DFT results

According to r2SCAN, Pd<sub>2</sub>InAl intermetallic (space group Fm-3m, cubic) has a crystal density of 9.27 g/cm^3, a decomposition energy ΔE<sub>d</sub> (compound minus competing phases) of 82 meV/atom, an atomisation energy per atom of 4.22 eV atom⁻¹ and a DOS at E<sub>F</sub> of 0.30 per eV per atom.

According to r2SCAN, Ho<sub>2</sub>Ir<sub>2</sub>Si (holmium iridium silicide) (space group C2/c, monoclinic) has a crystal density of 12.73 g/cm^3, a decomposition energy ΔE<sub>d</sub> (compound minus competing phases) of 30 meV/atom and a DOS at E<sub>F</sub> of 0.63 per eV per atom.

According to r2SCAN+rVV10, Sr<sub>4</sub>Mg<sub>3</sub>Ga<sub>5</sub> intermetallic (space group P6<sub>3</sub>/mmc, hexagonal) has a crystal density of 4.25 g/cm^3, a decomposition energy ΔE<sub>d</sub> (compound minus competing phases) of 108 meV/atom, an atomisation energy per atom of 2.70 eV atom⁻¹ and a DOS at E<sub>F</sub> of 0.36 per eV per atom.

At the r2SCAN+rVV10 level, Ca2NCl (space group R-3m) shows a crystal density of 2.88 g/cm^3, a decomposition energy ΔE<sub>d</sub> (compound minus competing phases) of -143 meV/atom and an atomisation energy per atom of 4.53 eV atom⁻¹.

At the r2SCAN level, ScMn2Al5 (space group I4/mmm) (no spin) shows a crystal density of 4.07 g/cm^3, an atomisation energy per atom of 3.70 eV atom⁻¹ and a DOS at E<sub>F</sub> of 0.456 per eV per atom.

At the r2SCAN level, α-gallium orthophosphate shows a crystal density of 3.55 g/cm^3 and an atomisation energy per atom of 5.24 eV atom⁻¹. Measurements on it find a density of 3.54 g/cm³ (trigonal (quartz form), X-ray density).

According to r2SCAN, Zr<sub>8</sub>C<sub>4</sub>N<sub>3</sub> (space group C2/m, monoclinic) has a crystal density of 6.73 g/cm^3, a decomposition energy ΔE<sub>d</sub> (compound minus competing phases) of 21 meV/atom, an atomisation energy per atom of 7.41 eV atom⁻¹ and a DOS at E<sub>F</sub> of 0.24 per eV per atom.

According to r2SCAN+rVV10, Tl<sub>2</sub>PbZrSe<sub>4</sub> (thallium lead zirconium selenide) (space group C2/c, monoclinic) has a crystal density of 7.56 g/cm^3, a decomposition energy ΔE<sub>d</sub> (compound minus competing phases) of -10 meV/atom and an atomisation energy per atom of 4.04 eV atom⁻¹.

At the r2SCAN+rVV10 level, Mg<sub>6</sub>Ge<sub>2</sub>Si (space group Immm, orthorhombic) shows a crystal density of 2.78 g/cm^3, a decomposition energy ΔE<sub>d</sub> (compound minus competing phases) of 0 meV/atom and an atomisation energy per atom of 2.95 eV atom⁻¹.

According to r2SCAN, Sr<sub>3</sub>(BO<sub>3</sub>)P (space group P6<sub>3</sub>/mmc, hexagonal) has a crystal density of 3.84 g/cm^3, a decomposition energy ΔE<sub>d</sub> (compound minus competing phases) of -44 meV/atom and an atomisation energy per atom of 5.49 eV atom⁻¹.

At the r2SCAN level, HfZrW<sub>4</sub> intermetallic (space group F-43m, cubic) shows a crystal density of 15.15 g/cm^3, a decomposition energy ΔE<sub>d</sub> (compound minus competing phases) of 0 meV/atom, an atomisation energy per atom of 7.47 eV atom⁻¹ and a DOS at E<sub>F</sub> of 0.37 per eV per atom.

At the r2SCAN+rVV10 level, ZnWN<sub>2</sub> (zinc tungsten nitride) (space group P6<sub>3</sub>mc, hexagonal) shows a crystal density of 10.99 g/cm^3, a decomposition energy ΔE<sub>d</sub> (compound minus competing phases) of -5 meV/atom and an atomisation energy per atom of 5.41 eV atom⁻¹.

At the r2SCAN level, Cu<sub>2</sub>ZnGeTe<sub>3</sub>S (space group P1, triclinic) shows a crystal density of 5.69 g/cm^3, a decomposition energy ΔE<sub>d</sub> (compound minus competing phases) of 56 meV/atom and an atomisation energy per atom of 3.15 eV atom⁻¹.

At the r2SCAN level, TmCu4Ag (space group F-43m) shows a crystal density of 10.16 g/cm^3, a decomposition energy ΔE<sub>d</sub> (compound minus competing phases) of -51 meV/atom and a DOS at E<sub>F</sub> of 0.56 per eV per atom.

According to HSE06, Ba<sub>3</sub>Sn<sub>2</sub> intermetallic (space group R-3, rhombohedral) has a crystal density of 4.76 g/cm^3 and a decomposition energy ΔE<sub>d</sub> (compound minus competing phases) of 68 meV/atom.

At the r2SCAN level, SmZrPt<sub>6</sub> intermetallic (space group P4/mmm, tetragonal) shows a crystal density of 17.26 g/cm^3, a decomposition energy ΔE<sub>d</sub> (compound minus competing phases) of -7 meV/atom and a DOS at E<sub>F</sub> of 0.40 per eV per atom.

At the r2SCAN level, Ruddlesden-Popper BaGd<sub>2</sub>Mn<sub>2</sub>O<sub>7</sub> (space group P4<sub>2</sub>/mnm, tetragonal) shows a crystal density of 7.31 g/cm^3, a decomposition energy ΔE<sub>d</sub> (compound minus competing phases) of 4 meV/atom, an atomisation energy per atom of 6.02 eV atom⁻¹ and a DOS at E<sub>F</sub> of 0.09 per eV per atom.

At the r2SCAN+rVV10 level, La<sub>5</sub>Bi<sub>4</sub>Se (lanthanum bismuth selenide) (space group Immm, orthorhombic) shows a crystal density of 7.70 g/cm^3, a decomposition energy ΔE<sub>d</sub> (compound minus competing phases) of 12 meV/atom, an atomisation energy per atom of 4.89 eV atom⁻¹ and a DOS at E<sub>F</sub> of 0.30 per eV per atom.

According to r2SCAN, MgZr<sub>2</sub> intermetallic (space group R-3m, rhombohedral) has a crystal density of 4.87 g/cm^3, a decomposition energy ΔE<sub>d</sub> (compound minus competing phases) of 57 meV/atom, an atomisation energy per atom of 4.32 eV atom⁻¹ and a DOS at E<sub>F</sub> of 0.45 per eV per atom.

According to r2SCAN, Cu<sub>2</sub>GaAlSe<sub>2</sub>S<sub>2</sub> (space group C2, monoclinic) has a crystal density of 4.63 g/cm^3, a decomposition energy ΔE<sub>d</sub> (compound minus competing phases) of 31 meV/atom and an atomisation energy per atom of 3.89 eV atom⁻¹.

According to r2SCAN+rVV10, Ta2Se (space group P4/nmm) has a crystal density of 12.94 g/cm^3, a decomposition energy ΔE<sub>d</sub> (compound minus competing phases) of -4 meV/atom, an atomisation energy per atom of 7.00 eV atom⁻¹ and a DOS at E<sub>F</sub> of 0.62 per eV per atom.

According to PBEsol, GaSiSe (space group R-3m, rhombohedral) has a crystal density of 4.20 g/cm^3 and a decomposition energy ΔE<sub>d</sub> (compound minus competing phases) of 6 meV/atom.

According to r2SCAN, CsCl-type TiCo (no spin) has a crystal density of 6.90 g/cm^3, an atomisation energy per atom of 4.95 eV atom⁻¹ and a DOS at E<sub>F</sub> of 1.413 per eV per atom.

At the r2SCAN+U level, Ba7CuRu16O48 (space group Cm) shows a crystal density of 5.25 g/cm^3 and a decomposition energy ΔE<sub>d</sub> (compound minus competing phases) of 30 meV/atom.